formula & space group & system & theory & remark & result \\
\hline
rhombohedral ordered Cd$_{0.5}$Hg$_{0.5}$Te & R3m & uniaxially strained by +4.5% along [0001], zero transverse strain & PBEsol & - & energy difference ΔE with respect to the unstrained lattice 13.84 meV/atom; axial stress under uniaxial loading (tensile positive) 2.906 GPa \\
cubic LaAlO3 & Pm-3m & -3% uniaxial strain along [110] & PBE+D3 & - & energy difference ΔE with respect to the unstrained lattice 11.71 meV/atom; axial stress under uniaxial loading (tensile positive) -11.71 GPa \\
Si5Ge3 & P-43m & -3% biaxial strain in the (110) plane, other dimensions held & PBEsol & - & energy difference ΔE with respect to the unstrained lattice 26.85 meV/atom; mean in-plane stress σ$_∥$ (positive = tensile) -7.116 GPa \\
WMo4 & I4/m & +0.5% biaxial strain in the (100) plane & PET-OMat-S (machine-learned potential) & - & energy difference ΔE with respect to the unstrained lattice 1.065 meV/atom; mean in-plane stress σ$_∥$ (positive = tensile) 2.163 GPa \\
NaSnN & P63mc & -1% uniaxial strain along [0001] & revPBE & - & energy difference ΔE with respect to the unstrained lattice 0.579 meV/atom; axial stress under uniaxial loading (tensile positive) -0.808 GPa \\
rhombohedral B$_2$BaO$_6$Zr & R-3 & -3% biaxial strain in (0001), no Poisson relaxation & PET-OMAD-S+D3(BJ) (machine-learned potential) & - & energy difference ΔE with respect to the unstrained lattice 24.47 meV/atom; mean in-plane stress σ$_∥$ (positive = tensile) -10.97 GPa \\
orthorhombic Al$_2$GaN$_3$ & Immm & +1.6% [100] uniaxial strain & PBEsol & - & energy difference ΔE with respect to the unstrained lattice 3.156 meV/atom; axial stress under uniaxial loading (tensile positive) 7.290 GPa \\
Mg2Cd2S3Se & Cmmm & +1% biaxial strain in the (010) plane & PBEsol+D3(BJ) & - & energy difference ΔE with respect to the unstrained lattice 2.242 meV/atom; mean in-plane stress σ$_∥$ (positive = tensile) 1.807 GPa \\
MgCd2Zn2O5 & C2/m & -2.25% uniaxial strain along [100] & MACE-MPA-0 (machine-learned potential) & - & energy difference ΔE with respect to the unstrained lattice 2.732 meV/atom; axial stress under uniaxial loading (tensile positive) -3.413 GPa \\
PtNi3 & Pmmm & +1.6% uniaxial strain along [010] & MEAM (force field) & - & energy difference ΔE with respect to the unstrained lattice 1.299 meV/atom; axial stress under uniaxial loading (tensile positive) 2.184 GPa \\
orthorhombic O$_6$Pb$_2$SnTi & Pmm2 & +1.8% [010]/[001] shear strain & SevenNet-l3i5 (machine-learned potential) & - & energy difference ΔE with respect to the unstrained lattice 0.545 meV/atom; shearing stress 0.750 GPa \\
lisitsynite (BKO$_6$Si$_2$) & - & +3% [001] uniaxial strain & PET-OMat-S+D3(BJ) (machine-learned potential) & - & energy difference ΔE with respect to the unstrained lattice 4.838 meV/atom; axial stress under uniaxial loading (tensile positive) 4.223 GPa \\
trigonal CdSSeZn & P3m1 & +1.2% [0001] uniaxial strain & Stillinger-Weber (force field) & - & energy difference ΔE with respect to the unstrained lattice 1.095 meV/atom; axial stress under uniaxial loading (tensile positive) 1.257 GPa \\
orthorhombic nickel germanide & Pnma & +2% biaxial strain in (001), no Poisson relaxation & PBE & doubtful & energy difference ΔE with respect to the unstrained lattice 10.27 meV/atom \\
rhombohedral BiIn$_2$Sb & R3m & +1.6% biaxial strain in (0001), no Poisson relaxation & PBEsol & - & energy difference ΔE with respect to the unstrained lattice 5.016 meV/atom; mean in-plane stress σ$_∥$ (positive = tensile) 1.348 GPa \\
anatase (titania) & - & +1.5% [100]/[001] shear strain & rigid-ion Morse (force field) & - & energy difference ΔE with respect to the unstrained lattice 0.595 meV/atom; shearing stress 1.112 GPa \\
hexagonal S$_4$Se$_4$W$_3$Zr & P-6m2 & +2.4% biaxial strain parallel to (0001) & GFN1-xTB (tight binding) & doubtful: it relaxed to a cell whose proportions differ from the given one's by over 8% & energy difference ΔE with respect to the unstrained lattice 12.19 meV/atom; mean in-plane stress σ$_∥$ (positive = tensile) 4.261 GPa \\
GaTe & - & sheet, +1.5% biaxial strain in its plane & r²SCAN & - & energy difference ΔE with respect to the unstrained lattice 3.541 meV/atom; avg. in-plane σ$_{2D}$ (tension > 0) 1.155 N/m \\
tetragonal FSbSe$_2$Sr & P4/nmm & +2.4% biaxial strain in (001), no Poisson relaxation & revPBE+D3(BJ) & - & energy difference ΔE with respect to the unstrained lattice 11.56 meV/atom; mean in-plane stress σ$_∥$ (positive = tensile) 3.063 GPa \\
2H-tungsten diselenide & - & -3% [0001] uniaxial strain & GFN1-xTB (tight binding) & - & energy difference ΔE with respect to the unstrained lattice 4.856 meV/atom; axial stress under uniaxial loading (tensile positive) -3.032 GPa \\
tetragonal ordered Ga$_{0.5}$Al$_{0.5}$P & P-4m2 & -1.5% [100] uniaxial strain & rSCAN & - & energy difference ΔE with respect to the unstrained lattice 2.226 meV/atom; axial stress under uniaxial loading (tensile positive) -2.279 GPa \\
Ti2CrN3 & Immm & -0.8% biaxial strain in the (001) plane & SevenNet-0 (machine-learned potential) & - & energy difference ΔE with respect to the unstrained lattice 1.214 meV/atom; mean in-plane stress σ$_∥$ (positive = tensile) -2.612 GPa \\
rock-salt lanthanum arsenide & - & +4.5% biaxial strain in (001), no Poisson relaxation & vdW-DF-cx & - & energy difference ΔE with respect to the unstrained lattice 58.31 meV/atom; mean in-plane stress σ$_∥$ (positive = tensile) 6.317 GPa \\
tetragonal Fe$_7$Ni & P4/mmm & +3% [110]/[001] shear strain & PET-OMat-S (machine-learned potential) & - & energy difference ΔE with respect to the unstrained lattice 3.263 meV/atom; shearing stress 3.004 GPa \\